Calculated properties

When the Sc-Cu-Sn compound ScCuSn in F-43m, cubic is calculated with r2SCAN, the calculated band gap is 0.00 eV.
We ran r2SCAN on the chromium ruthenium silicide CrRuSi2 in P21, monoclinic and found that its calculated band gap is 0.00 eV.